Relaxed structures from a DFT study of interstitial O near the interface of SiO2 on the polar faces of 4H-SiC (model 3)

They can include metastable forms and reference structures, such as a clean host or a free molecule. Learned potentials proposed many of the starting structures, and made any amorphous part.

A periodic cell (C91H8O63Si119), relaxed in r2SCAN:
281
Lattice="11.0972 0 0 -0.4268 11.089 0 -0.2774 0.1456 26.3739" pbc="T T T"
C 4.12 4.499 0.609
C 3.273 7.485 0.58
C 0.037 0.054 0.737
C 8.029 0.791 0.667
C 5.027 1.528 0.693
C 1.958 2.186 0.744
C 10.128 3.014 0.718
C 7.127 3.766 0.671
C 1.153 5.224 0.737
C 5.505 9.648 0.668
C 9.296 5.969 0.78
C 6.311 6.711 0.751
C 0.332 8.175 0.781
C 8.509 8.985 0.814
C 2.413 10.412 0.831
Si 3.715 2.754 1.231
Si 9.771 1.265 1.265
Si 6.735 2.029 1.305
Si 0.725 3.5 1.325
Si 8.845 4.244 1.308
Si 5.847 4.985 1.301
Si 2.864 5.742 1.262
Si 8.028 7.205 1.333
Si 5.011 7.943 1.291
Si 4.187 10.886 1.275
Si -0.106 6.458 1.357
Si 2.029 8.659 1.364
Si 10.229 9.448 1.397
Si 7.172 10.186 1.361
Si 1.624 0.545 1.61
C 9.732 1.277 3.191
C 6.729 2.023 3.194
C 3.725 2.761 3.16
C 0.749 3.5 3.22
C 8.856 4.238 3.205
C 5.861 4.982 3.19
C 2.886 5.732 3.173
C -0.096 6.46 3.242
C 8.018 7.217 3.22
C 5.012 7.942 3.19
C 7.167 10.164 3.233
C 4.171 10.889 3.191
C 2.042 8.666 3.252
C 10.18 9.427 3.275
C 1.617 0.544 3.401
Si 6.304 0.299 3.842
Si 8.442 2.511 3.829
Si 5.44 3.257 3.815
Si 2.462 4.002 3.82
Si 7.579 5.476 3.83
Si 4.587 6.217 3.826
Si 6.726 8.433 3.841
Si 3.348 1.048 3.878
Si 0.314 1.794 3.897
Si 10.567 4.737 3.85
Si 1.612 6.945 3.864
Si 9.728 7.697 3.87
Si 3.746 9.169 3.854
Si 0.771 9.886 3.936
Si 8.882 10.653 3.864
C 6.308 0.294 5.737
C 8.443 2.513 5.729
C 5.45 3.257 5.716
C 2.47 4 5.725
C 10.578 4.739 5.745
C 7.584 5.477 5.727
C 4.594 6.218 5.725
C 6.728 8.428 5.737
C 3.338 1.044 5.766
C 0.328 1.787 5.777
C 1.617 6.95 5.757
C 9.725 7.695 5.762
C 3.748 9.173 5.751
C 0.768 9.901 5.81
C 8.875 10.648 5.757
Si 6.732 2.022 6.348
Si 5.874 4.985 6.348
Si 1.62 0.553 6.397
Si 9.72 1.285 6.378
Si 3.75 2.773 6.365
Si 0.766 3.514 6.376
Si 8.869 4.245 6.352
Si 2.895 5.721 6.37
Si -0.091 6.464 6.381
Si 8.014 7.201 6.365
Si 5.023 7.937 6.37
Si 2.049 8.669 6.404
Si 10.149 9.415 6.405
Si 7.164 10.149 6.368
Si 4.181 10.893 6.381
C 6.732 2.017 8.232
C 3.747 2.771 8.248
C 8.878 4.251 8.235
C 5.875 4.985 8.237
C 1.619 0.554 8.289
C 9.726 1.281 8.254
C 0.775 3.515 8.263
C 2.895 5.724 8.261
C -0.084 6.473 8.271
C 8.022 7.204 8.251
C 5.024 7.934 8.262
C 2.047 8.674 8.292
C 10.154 9.418 8.296
C 7.168 10.14 8.258
C 4.177 10.89 8.266
Si 7.165 3.749 8.84
Si -0.093 0.057 8.919
Si 8.019 0.78 8.865
Si 5.017 1.535 8.876
Si 2.053 2.284 8.912
Si 10.159 3.01 8.862
Si 4.165 4.489 8.887
Si 1.191 5.241 8.904
Si 9.305 5.982 8.884
Si 6.319 6.712 8.875
Si 3.32 7.439 8.92
Si 0.34 8.193 8.934
Si 8.452 8.914 8.922
Si 5.46 9.657 8.893
Si 2.471 10.402 8.913
C 8.019 0.766 10.742
C 10.165 3.008 10.734
C 7.17 3.747 10.707
C -0.094 0.065 10.824
C 5.011 1.532 10.763
C 2.059 2.292 10.82
C 4.159 4.49 10.782
C 1.187 5.249 10.801
C 9.32 5.989 10.775
C 6.329 6.714 10.758
C 3.314 7.437 10.829
C 0.348 8.204 10.847
C 8.467 8.904 10.841
C 5.464 9.649 10.787
C 2.471 10.407 10.807
Si 6.737 2.012 11.305
Si 8.888 4.247 11.309
Si 5.886 4.982 11.318
Si 1.624 0.562 11.432
Si 9.696 1.309 11.392
Si 0.755 3.526 11.4
Si 5.036 7.917 11.407
Si 7.177 10.134 11.413
Si 4.186 10.889 11.401
Si 3.775 2.779 11.469
Si 2.883 5.707 11.467
Si -0.079 6.479 11.461
Si 8.026 7.165 11.464
Si 2.055 8.696 11.478
Si 10.171 9.433 11.494
C 6.734 1.978 13.125
C 8.91 4.257 13.128
C 5.87 4.985 13.136
C 1.629 0.598 13.316
C 9.662 1.341 13.287
C 0.731 3.541 13.276
C 5.033 7.883 13.284
C 7.181 10.108 13.316
C 4.207 10.875 13.286
C 3.81 2.784 13.448
C 2.873 5.686 13.419
C -0.06 6.491 13.385
C 8.024 7.124 13.417
C 2.073 8.723 13.401
C 10.184 9.46 13.441
Si 6.345 0.311 13.809
Si 0.274 1.822 13.823
Si 3.381 1.027 13.924
Si 8.31 2.651 13.865
Si 5.666 3.297 13.905
Si 10.516 4.761 13.88
Si 7.549 5.264 13.9
Si 4.634 6.13 13.872
Si 6.728 8.36 13.924
Si 8.861 10.712 13.906
Si 2.409 3.93 14.028
Si 1.655 7.001 14.025
Si 9.73 7.698 14.024
Si 3.825 9.15 13.951
Si 0.821 10.003 14.056
C 7.185 3.726 15.122
O 6.427 0.451 15.429
O 0.126 1.935 15.43
O 10.169 4.802 15.505
O 4.802 5.863 15.486
H 9.747 7.693 15.507
O 6.543 8.267 15.55
O 8.86 11.161 15.53
O 3.437 0.846 15.55
O 4.055 9.089 15.599
O 2.09 3.668 15.663
O 1.796 7.21 15.658
O 1.02 10.254 15.703
H 7.189 3.717 16.208
O 8.178 10.165 16.372
Si 1.05 2.687 16.51
Si 5.327 8.683 16.547
Si 2.398 0.175 16.597
Si 6.798 11.015 16.718
Si 10.469 4.888 17.09
Si 4.588 5.94 17.078
Si 1.812 6.753 17.212
O 1.715 1.47 17.326
O 0.448 6 17.425
O 0.065 3.486 17.515
O 3.044 5.75 17.468
O 5.021 7.44 17.53
O 5.855 9.922 17.454
O 7.567 1.242 17.561
O 5.398 4.776 17.831
O 2.695 10.539 17.835
O 9.271 5.423 18.048
O 1.828 7.82 18.431
Si 7.441 1.697 19.08
O 6.96 3.23 19.201
Si 5.618 4.127 19.295
O 10.486 7.601 19.441
Si 2.543 10.52 19.448
Si 9.596 6.223 19.454
O 4.383 3.185 19.748
Si 0.887 8.189 19.718
O 6.377 0.71 19.813
O 8.877 1.564 19.814
O 1.114 9.805 19.827
O 8.145 6.627 20.025
O 3.783 9.603 19.96
O 3.03 0.914 20.117
O 10.405 5.131 20.363
O 5.842 5.32 20.356
O 5.915 7.963 20.506
Si 6.73 6.598 20.794
Si 3.769 2.159 20.854
Si 4.747 8.935 21.07
O 1.347 7.612 21.174
Si 6.184 0.608 21.43
Si 8.983 1.67 21.42
O 4.937 1.557 21.813
O 2.796 2.994 21.827
O 9.347 3.173 21.839
Si 10.296 4.474 21.835
O 5.481 10.162 21.855
O 10.09 0.657 22.003
O 3.826 8.038 22.039
O 7.549 1.215 22.059
O 2.725 5.651 22.106
Si 2.449 7.238 22.299
O 7.047 6.43 22.379
O 0.608 4.131 22.525
Si 2.213 4.228 22.68
O 9.566 5.568 22.746
O 8.741 9.634 23.256
Si 8.199 6.017 23.425
Si 9.499 11.055 23.447
O 2.011 7.584 23.86
O -0.123 11.027 24.102
O 2.657 4.193 24.254
O 8.653 7.279 24.309
Si 8.056 8.745 24.423
O 9.033 0.825 24.476
O 7.705 4.938 24.491
O 6.45 8.629 24.522
O 5.241 4.086 24.613
O 7.16 2.44 24.661
O 3.959 9.106 24.674
O 5.952 11.116 24.666
O 4.079 6.394 24.752
Si 3.17 7.724 25.043
Si 3.898 4.814 25.117
Si 7.593 0.997 25.191
Si 6.732 3.874 25.194
Si 5.378 9.681 25.186
Si 0.824 0.393 25.555
O 1.366 1.966 25.697
O 8.546 9.44 25.79
O 1.747 10.547 25.778
H 4.756 1.657 25.968
H 9.885 3.182 25.993
H 0.826 5.364 26.011
H 6.052 6.853 26.03
H 9.055 6.13 26.065
H 0.055 8.332 26.057

A periodic cell (C91H8O63Si119), relaxed in r2SCAN:
281
Lattice="11.0972 0 0 -0.4268 11.089 0 -0.2774 0.1456 26.3739" pbc="T T T"
C 4.133 4.514 0.589
C 3.26 7.504 0.583
C 0.024 0.064 0.732
C 8.019 0.793 0.662
C 5.024 1.535 0.686
C 1.952 2.196 0.734
C 10.123 3.021 0.722
C 7.137 3.766 0.696
C 1.15 5.231 0.732
C 5.502 9.648 0.667
C 9.293 5.979 0.799
C 6.308 6.715 0.754
C 0.325 8.183 0.782
C 8.5 8.983 0.811
C 2.401 10.422 0.82
Si 3.712 2.766 1.213
Si 2.863 5.752 1.248
Si 9.76 1.272 1.261
Si 6.73 2.031 1.308
Si 0.72 3.508 1.323
Si 8.849 4.251 1.325
Si 5.851 4.989 1.304
Si 8.022 7.211 1.345
Si 5.004 7.948 1.292
Si 4.179 10.892 1.263
Si -0.108 6.467 1.363
Si 2.018 8.672 1.367
Si 10.219 9.455 1.392
Si 7.166 10.188 1.358
Si 1.615 0.556 1.601
C 3.718 2.771 3.147
C 9.722 1.284 3.188
C 6.721 2.026 3.195
C 0.743 3.507 3.217
C 8.853 4.245 3.216
C 5.856 4.988 3.191
C 2.881 5.739 3.164
C -0.1 6.468 3.245
C 8.01 7.223 3.227
C 5.003 7.948 3.189
C 7.159 10.169 3.23
C 4.162 10.895 3.182
C 2.033 8.677 3.252
C 10.17 9.434 3.271
C 1.608 0.552 3.393
Si 6.294 0.304 3.838
Si 8.434 2.516 3.83
Si 5.431 3.263 3.81
Si 2.455 4.01 3.814
Si 7.573 5.482 3.834
Si 4.579 6.223 3.823
Si 6.717 8.439 3.841
Si 3.737 9.177 3.849
Si 3.338 1.057 3.869
Si 0.305 1.801 3.893
Si 10.563 4.744 3.854
Si 1.607 6.952 3.861
Si 9.722 7.704 3.871
Si 0.761 9.896 3.933
Si 8.873 10.66 3.862
C 6.297 0.3 5.732
C 8.433 2.518 5.729
C 5.438 3.263 5.711
C 2.459 4.008 5.721
C 10.57 4.747 5.748
C 7.575 5.482 5.729
C 4.583 6.224 5.721
C 6.718 8.434 5.735
C 3.736 9.181 5.746
C 3.326 1.053 5.758
C 0.317 1.795 5.774
C 1.609 6.958 5.755
C 9.717 7.702 5.762
C 0.757 9.909 5.807
C 8.865 10.654 5.755
Si 6.72 2.029 6.342
Si 5.862 4.99 6.343
Si 1.608 0.561 6.394
Si 9.71 1.291 6.375
Si 3.738 2.781 6.36
Si 0.755 3.521 6.376
Si 8.861 4.25 6.351
Si 2.885 5.728 6.367
Si -0.098 6.472 6.381
Si 8.004 7.207 6.362
Si 5.01 7.943 6.364
Si 2.038 8.677 6.4
Si 10.14 9.422 6.404
Si 7.153 10.155 6.363
Si 4.168 10.901 6.374
C 6.718 2.026 8.226
C 3.732 2.779 8.243
C 8.869 4.254 8.233
C 5.86 4.992 8.23
C 8.011 7.209 8.245
C 1.604 0.561 8.289
C 9.714 1.287 8.251
C 0.76 3.52 8.266
C 2.881 5.73 8.259
C -0.092 6.481 8.271
C 5.008 7.94 8.253
C 2.034 8.682 8.29
C 10.143 9.426 8.294
C 7.154 10.147 8.25
C 4.16 10.899 8.256
Si 7.153 3.76 8.832
Si 10.988 0.065 8.922
Si 8.006 0.789 8.856
Si 5.002 1.543 8.866
Si 2.039 2.29 8.912
Si 10.144 3.01 8.869
Si 4.151 4.495 8.883
Si 1.178 5.246 8.905
Si 9.297 5.985 8.876
Si 6.305 6.718 8.864
Si 3.305 7.445 8.915
Si 0.328 8.202 8.938
Si 8.441 8.922 8.912
Si 5.442 9.664 8.878
Si 2.456 10.409 8.91
C 7.999 0.777 10.728
C 10.145 3.001 10.748
C 7.157 3.763 10.697
C 6.314 6.722 10.743
C 10.982 0.072 10.833
C 4.992 1.542 10.751
C 2.042 2.297 10.821
C 4.143 4.497 10.778
C 1.173 5.25 10.805
C 9.315 5.99 10.761
C 3.297 7.441 10.825
C 8.453 8.912 10.825
C 5.44 9.657 10.763
C 2.454 10.415 10.806
C 0.336 8.216 10.858
Si 6.719 2.029 11.281
Si 8.877 4.254 11.308
Si 5.87 4.994 11.309
Si 1.604 0.568 11.433
Si 9.664 1.3 11.419
Si 0.736 3.525 11.405
Si 8.021 7.166 11.431
Si 5.02 7.927 11.389
Si 7.152 10.145 11.38
Si 4.17 10.898 11.389
Si 3.758 2.786 11.463
Si 2.868 5.712 11.469
Si -0.089 6.486 11.459
Si 2.049 8.705 11.486
Si 10.148 9.443 11.503
C 6.714 2.01 13.092
C 8.903 4.265 13.131
C 5.851 5 13.129
C 1.605 0.601 13.318
C 9.611 1.309 13.343
C 0.708 3.532 13.285
C 5.025 7.894 13.264
C 7.14 10.12 13.253
C 4.193 10.894 13.275
C 3.791 2.791 13.446
C 2.86 5.692 13.428
C -0.066 6.498 13.38
C 8.026 7.121 13.357
C 2.082 8.735 13.422
C 10.156 9.467 13.461
Si 6.329 0.344 13.771
Si 0.236 1.809 13.831
Si 6.739 8.363 13.838
Si 3.362 1.033 13.914
Si 8.282 2.664 13.859
Si 5.646 3.312 13.892
Si 10.511 4.771 13.885
Si 7.534 5.278 13.882
Si 4.624 6.154 13.866
Si 2.389 3.931 14.03
Si 1.646 7.012 14.032
Si 9.713 7.695 14.01
Si 3.856 9.173 13.97
Si 8.783 10.666 13.98
Si 0.802 10.001 14.051
C 7.163 3.739 15.111
O 6.471 0.562 15.387
O 0.078 1.898 15.442
O 3.428 0.833 15.54
O 10.205 4.833 15.519
O 4.808 5.957 15.482
H 9.699 7.669 15.493
O 6.704 8.257 15.461
O 4.226 9.152 15.609
O 8.48 10.658 15.614
O 2.058 3.659 15.666
O 1.761 7.23 15.667
O 0.998 10.247 15.7
H 7.172 3.73 16.197
Si 7.141 11.093 16.439
Si 1.015 2.672 16.501
Si 5.56 8.753 16.498
Si 2.376 0.175 16.573
Si 10.52 4.884 17.103
Si 4.684 6.074 17.081
Si 1.829 6.824 17.234
O 1.688 1.46 17.307
O 6.325 9.954 17.271
O 7.985 1.177 17.446
O 0.033 3.446 17.516
O 0.567 5.912 17.488
O 3.152 5.967 17.532
O 5.252 7.534 17.511
O 5.461 4.866 17.789
O 2.624 10.578 17.864
O 9.339 5.411 18.077
O 1.728 7.945 18.395
Si 7.6 1.639 18.924
O 6.982 3.128 18.906
Si 5.671 4.031 19.15
Si 2.205 10.769 19.416
O 4.402 3.093 19.508
Si 9.688 6.126 19.515
O 10.468 7.562 19.495
O 6.538 0.62 19.613
Si 0.814 8.287 19.699
O 4.228 9.065 19.652
O 0.838 9.929 19.717
O 8.963 1.659 19.795
O 2.641 1.176 20.047
O 8.25 6.382 20.166
O 3.47 10.165 20.288
O 5.932 5.06 20.367
O 10.561 5.06 20.395
Si 3.736 2.202 20.696
O 6.107 7.672 20.766
Si 6.846 6.264 20.922
Si 4.961 8.735 21.106
Si 6.21 0.532 21.209
O 1.397 7.835 21.151
Si 8.957 1.706 21.405
O 4.881 1.396 21.512
O 5.658 10.081 21.701
O 3.041 3.177 21.759
O 7.476 1.271 21.933
O 9.351 3.19 21.89
Si 10.412 4.41 21.872
O 10.023 0.649 21.995
O 2.597 5.759 22.104
O 3.877 8.064 22.087
Si 2.437 7.359 22.298
O 0.713 3.955 22.52
O 7.143 5.97 22.481
Si 2.295 4.273 22.656
O 9.789 5.553 22.821
O 8.722 9.616 23.267
Si 9.452 11.055 23.443
Si 8.373 5.854 23.502
O 1.976 7.694 23.855
O -0.167 11.047 24.099
O 2.787 4.202 24.211
O 8.624 7.231 24.283
O 8.979 0.852 24.445
Si 8.033 8.701 24.412
O 6.424 8.589 24.511
O 5.402 4.343 24.602
O 8.028 4.755 24.615
O 5.951 11.078 24.647
O 7.005 2.403 24.678
O 4.034 6.469 24.739
O 3.934 9.157 24.685
Si 3.129 7.787 25.046
Si 3.97 4.887 25.102
Si 7.55 0.99 25.185
Si 6.814 3.884 25.225
Si 5.375 9.664 25.187
Si 0.802 0.406 25.546
O 1.352 1.979 25.688
O 8.526 9.402 25.778
O 1.722 10.555 25.77
H 4.763 1.664 25.961
H 9.873 3.2 25.998
H 0.815 5.373 26.007
H 6.05 6.859 26.032
H 9.054 6.139 26.087
H 0.05 8.338 26.058

A periodic cell (C91H8O63Si119, charge +2), relaxed in r2SCAN:
281
Lattice="11.0972 0 0 -0.4268 11.089 0 -0.2774 0.1456 26.3739" pbc="T T T"
C 4.13 4.5 0.592
C 3.28 7.491 0.573
C 0.039 0.048 0.731
C 8.036 0.786 0.652
C 5.035 1.528 0.679
C 1.971 2.166 0.717
C 10.137 3.007 0.712
C 7.141 3.764 0.658
C 1.165 5.215 0.726
C 6.316 6.709 0.743
C 5.513 9.647 0.662
C 9.303 5.965 0.772
C 0.338 8.171 0.769
C 8.513 8.977 0.794
C 2.424 10.424 0.81
Si 3.728 2.763 1.219
Si 9.762 1.262 1.261
Si 6.744 2.031 1.289
Si 0.719 3.503 1.327
Si 8.847 4.244 1.303
Si 5.855 4.983 1.287
Si 2.873 5.744 1.252
Si 8.028 7.203 1.325
Si 5.016 7.945 1.284
Si 4.202 10.889 1.27
Si -0.106 6.454 1.35
Si 2.027 8.652 1.36
Si 10.223 9.441 1.391
Si 7.175 10.186 1.351
Si 1.605 0.539 1.616
C 3.727 2.758 3.149
C 9.735 1.272 3.187
C 6.733 2.018 3.184
C 0.756 3.492 3.213
C 8.862 4.233 3.2
C 5.865 4.978 3.181
C 2.891 5.73 3.166
C -0.09 6.456 3.235
C 8.023 7.213 3.215
C 5.016 7.939 3.185
C 2.046 8.669 3.245
C 7.173 10.159 3.226
C 4.175 10.887 3.186
C 10.182 9.422 3.268
C 1.619 0.54 3.4
Si 6.306 0.297 3.837
Si 8.441 2.508 3.827
Si 5.444 3.255 3.808
Si 2.467 4.002 3.819
Si 10.566 4.736 3.85
Si 7.579 5.474 3.827
Si 4.59 6.215 3.822
Si 6.727 8.43 3.838
Si 3.352 1.047 3.875
Si 0.31 1.791 3.9
Si 1.615 6.942 3.861
Si 9.727 7.693 3.869
Si 3.751 9.168 3.851
Si 0.768 9.882 3.94
Si 8.88 10.65 3.864
C 6.309 0.289 5.732
C 8.444 2.508 5.727
C 5.45 3.252 5.71
C 2.471 3.996 5.723
C 10.58 4.734 5.743
C 7.585 5.472 5.724
C 4.595 6.213 5.721
C 6.729 8.423 5.735
C 3.748 9.169 5.748
C 3.338 1.04 5.763
C 0.328 1.783 5.778
C 1.618 6.948 5.754
C 9.726 7.69 5.76
C 0.768 9.896 5.811
C 8.876 10.643 5.756
Si 6.732 2.015 6.347
Si 5.875 4.978 6.348
Si 1.622 0.547 6.403
Si 9.72 1.279 6.381
Si 3.752 2.767 6.367
Si 0.768 3.509 6.38
Si 8.871 4.239 6.354
Si 2.898 5.716 6.371
Si -0.087 6.459 6.384
Si 8.015 7.196 6.366
Si 5.024 7.931 6.37
Si 2.052 8.664 6.407
Si 10.151 9.409 6.41
Si 7.164 10.143 6.37
Si 4.182 10.887 6.381
C 6.727 2.013 8.229
C 3.743 2.767 8.249
C 8.876 4.247 8.237
C 5.87 4.981 8.236
C 1.615 0.55 8.294
C 9.723 1.277 8.256
C 0.77 3.511 8.267
C 2.89 5.721 8.261
C -0.087 6.47 8.274
C 8.018 7.2 8.251
C 5.019 7.929 8.26
C 2.043 8.671 8.295
C 10.15 9.415 8.299
C 7.164 10.135 8.259
C 4.173 10.886 8.264
Si 7.163 3.741 8.844
Si 11.001 0.052 8.932
Si 8.016 0.775 8.87
Si 5.014 1.527 8.882
Si 2.051 2.277 8.922
Si 10.156 3.002 8.874
Si 4.162 4.482 8.892
Si 1.189 5.235 8.913
Si 9.304 5.978 8.891
Si 6.318 6.707 8.879
Si 3.318 7.432 8.927
Si 0.338 8.188 8.945
Si 8.451 8.908 8.93
Si 5.455 9.65 8.897
Si 2.47 10.397 8.924
C 8.009 0.765 10.741
C 10.154 2.998 10.746
C 7.162 3.74 10.708
C -0.105 0.063 10.836
C 5 1.528 10.768
C 2.05 2.289 10.826
C 4.148 4.486 10.781
C 1.177 5.244 10.808
C 9.311 5.988 10.78
C 6.322 6.712 10.758
C 3.305 7.431 10.833
C 8.461 8.9 10.842
C 5.453 9.646 10.784
C 2.466 10.405 10.817
C 0.338 8.204 10.855
Si 6.722 2.01 11.321
Si 8.875 4.248 11.32
Si 5.875 4.982 11.318
Si 1.613 0.562 11.45
Si 9.675 1.302 11.423
Si 0.741 3.522 11.418
Si 5.025 7.918 11.416
Si 7.163 10.137 11.413
Si 4.181 10.889 11.423
Si 3.764 2.78 11.483
Si 2.871 5.703 11.482
Si -0.09 6.48 11.476
Si 8.013 7.167 11.479
Si 2.045 8.695 11.492
Si 10.157 9.436 11.519
C 6.721 1.971 13.14
C 8.902 4.257 13.135
C 5.864 4.979 13.127
C 1.619 0.594 13.326
C 9.635 1.318 13.323
C 0.714 3.527 13.289
C 5.026 7.88 13.29
C 7.173 10.109 13.283
C 4.208 10.871 13.312
C 2.863 5.676 13.425
C -0.07 6.488 13.39
C 8.01 7.126 13.433
C 2.063 8.716 13.405
C 3.8 2.781 13.454
C 10.172 9.461 13.463
Si 6.351 0.301 13.849
Si 0.251 1.809 13.849
Si 3.37 1.025 13.943
Si 8.289 2.663 13.88
Si 5.651 3.301 13.917
Si 10.506 4.761 13.901
Si 7.533 5.267 13.912
Si 4.627 6.127 13.87
Si 6.715 8.388 13.924
Si 1.645 6.996 14.041
Si 9.72 7.697 14.047
Si 3.809 9.144 13.966
Si 8.828 10.688 13.977
Si 2.39 3.919 14.051
Si 0.812 9.999 14.073
C 7.167 3.737 15.128
O 6.546 0.393 15.476
O 0.087 1.891 15.454
O 10.167 4.804 15.516
O 4.837 5.857 15.465
H 9.733 7.687 15.528
O 3.435 0.847 15.56
O 6.568 8.441 15.552
O 4.022 9.062 15.607
O 8.661 10.815 15.614
O 2.055 3.636 15.671
O 1.78 7.194 15.665
O 1.019 10.249 15.708
H 7.176 3.732 16.213
Si 7.785 0.12 16.495
Si 1.016 2.656 16.533
Si 2.402 0.165 16.611
Si 5.311 8.71 16.552
Si 10.472 4.878 17.108
Si 4.636 5.928 17.064
Si 1.84 6.728 17.222
O 1.7 1.446 17.337
O 7.965 1.444 17.393
O 3.091 5.743 17.442
O 0.501 5.934 17.448
O 0.019 3.45 17.521
O 5.087 7.421 17.491
O 5.61 9.964 17.591
O 7.096 9.97 17.573
O 5.469 4.772 17.784
O 2.711 10.517 17.824
O 9.278 5.457 18.035
O 1.857 7.807 18.423
Si 7.654 1.745 18.945
O 7.072 3.242 19.097
Si 5.707 4.094 19.234
Si 9.615 6.246 19.447
O 10.515 7.614 19.423
Si 2.562 10.52 19.442
O 6.587 0.727 19.641
O 4.459 3.15 19.636
Si 0.916 8.189 19.71
O 9.051 1.637 19.76
O 1.137 9.803 19.819
O 3.803 9.606 19.945
O 8.173 6.65 20.028
O 3.041 0.925 20.08
O 10.427 5.145 20.34
O 5.916 5.253 20.335
O 5.889 7.884 20.485
Si 3.848 2.156 20.771
Si 6.755 6.558 20.782
Si 4.79 8.938 21.031
Si 6.317 0.604 21.249
O 1.386 7.602 21.159
Si 9.086 1.689 21.369
O 5.054 1.523 21.649
O 5.619 10.164 21.711
O 2.939 3.024 21.785
Si 10.368 4.489 21.813
O 9.441 3.174 21.856
O 10.157 0.649 21.985
O 7.639 1.221 21.96
O 2.837 5.686 22.095
O 3.849 8.123 22.064
Si 2.501 7.263 22.279
O 0.709 4.158 22.447
O 7.087 6.388 22.369
Si 2.311 4.248 22.619
O 9.643 5.568 22.755
O 8.742 9.63 23.242
Si 8.255 5.999 23.404
Si 9.508 11.047 23.414
O 2.032 7.581 23.848
O -0.119 10.997 24.103
O 2.703 4.195 24.217
O 8.668 7.271 24.303
Si 8.063 8.733 24.401
O 9.055 0.817 24.461
O 7.778 4.92 24.49
O 6.455 8.618 24.522
O 7.168 2.432 24.65
O 5.283 4.116 24.601
O 3.956 9.125 24.686
O 5.966 11.109 24.655
O 4.11 6.41 24.763
Si 3.183 7.728 25.021
Si 3.927 4.824 25.086
Si 7.609 0.99 25.16
Si 6.771 3.879 25.168
Si 5.39 9.68 25.169
Si 0.807 0.382 25.542
O 1.39 1.955 25.705
O 8.554 9.427 25.779
O 1.771 10.589 25.787
H 4.766 1.655 25.954
H 9.892 3.178 25.986
H 0.836 5.351 26
H 6.059 6.854 26.022
H 0.055 8.326 26.045
H 9.054 6.129 26.056
